First-principles data

According to HSE12, a (110) thin film of Zr3Fe2Rh (roughly 9 Å in thickness, corresponding to a {110} face of the cubic parent) (remark: doubtful) has a work function of 4.02 eV.

At the rVV10 level, a sheet of TaPt2S2Se4 (Cm) (1 layer) (remark: doubtful) shows a work function of 4.92 eV.

According to PBEsol, a (10-11) thin film of Ir3Sn4 (~7 Å thick, outermost Sn replaced by Pb) has a work function of 4.02 eV.

According to PBEsol+D3(BJ), BaCu2P2 (100) (No. 129) (thickness t = 8.5 Å) has a work function of 3.88 eV.

At the HSE06 level, MgAg3 (0001) (No. 194) (thickness t = 7.1 Å) shows a work function of 4.18 eV.

According to r2SCAN, the (100) surface of SrCo2Ga5 (Immm) (5.9 Å film) has a work function of 3.91 eV.

At the PBEsol level, YbPb (110) (No. 123) (thickness t = 12.5 Å) shows a work function of 3.39 eV.

According to BLYP, molybdenum disilicide (001) (No. 62) (thickness t = 12.5 Å) has a work function of 3.44 eV. In the lab, MoSi2 (I4/mmm) shows a work function of 4.73 eV.

According to PBEsol, Pt2Cu (10-11) (No. 166) (thickness t = 11.6 Å) has a work function of 5.63 eV.

According to PBEsol, YAgAl4Ge2 (10-10) (No. 166) (thickness t = 4.9 Å) has a work function of 4.61 eV.

According to r2SCAN, the (110) surface of Zr5Rh4Cu (P4/mmm) (7.0 Å film) has a work function of 3.86 eV.

At the SOGGA level, the (100) surface of Sc4Ga2O (I4/mmm) (10.4 Å film) shows a work function of 3.14 eV.

According to LDA, Sc3AgIn2 (110) (No. 123) (thickness t = 7.1 Å) has a work function of 3.63 eV.

According to HSE06, a (110) thin film of CaY2Ru (thickness: approx. 10 Å, indexing: ordered cell, substitution: Sr for outermost Ca) has a work function of 2.94 eV.

At the PBEsol level, FePSe (001) (No. 14) (thickness t = 7.9 Å) shows a work function of 4.95 eV.

According to SOGGA, CaPtZn3 (110) (No. 63) (thickness t = 5.1 Å) has a work function of 3.92 eV.

According to PBEsol, a (001) film of ZrIr2Si (about 10 Å thick (on the ordered crystal's own axes), with Ni for the outermost Ir) has a work function of 4.23 eV.

At the PBEsol level, the (101) surface of AuCuIn4 (P4/mmm) (3.7 Å film) (remark: doubtful) shows a work function of 3.98 eV.

At the PBEsol level, LaY2RhPd2Sn3 (010) (No. 38) (thickness t = 12.9 Å) shows a work function of 3.37 eV.

According to HSE06, a (100) thin film of ScNiSn (~10 Å thick, outermost Sn replaced by In) has a work function of 4.13 eV.

At the MS-B86bl level, Ca4Pt3 (0001) (No. 166) (thickness t = 7.9 Å) shows a work function of 2.31 eV.

At the HSE06 level, the (110) surface of Hf5Se4 (I4/m) (14.6 Å film) shows a work function of 3.38 eV.

According to r2SCAN, the (110) surface of Sc2GaTe (Cmcm) (8.0 Å film) has a work function of 3.11 eV.

At the HSE06 level, lithium ozonide (100) (No. 44) (thickness t = 4.1 Å) shows a work function of 5.82 eV.

At the LDA level, BaY2O2 (100) (No. 139) (thickness t = 7.9 Å) shows a work function of 1.48 eV.

At the PBEsol level, AuAsTe (100) (No. 12) (thickness t = 11.5 Å) (remark: doubtful) shows a work function of 4.50 eV.

At the HSE06 level, Ge substituting for Ga in a sheet of GaBNP (1 in 8) (remark: doubtful) shows a work function of 3.23 eV.

At the mBEEF level, the (010) surface of Cu2SiTe3 (Cc) (6.2 Å film) shows a work function of 5.42 eV.

At the r2SCAN+SOC level, the (110) surface of LaYInGa (P4mm) (13.0 Å film) shows a work function of 3.42 eV.

At the r2SCAN level, CoCu5Al4 (010) (No. 12) (thickness t = 5.9 Å) shows a work function of 4.66 eV.

At the r2SCAN level, FeCo4 (0001) (No. 166) (thickness t = 8.0 Å) shows a work function of 4.48 eV.

At the HSE06 level, a (100) film of TaWAu (about 8 Å thick, with Cu for the outermost Au) shows a work function of 4.06 eV.